DFT results

| Compound | Space group | Theory | Computed smallest direct gap [eV] |
|---|---|---|---|
| InLaO₃ | No. 74 | DFT-PBEsol | 2.743 |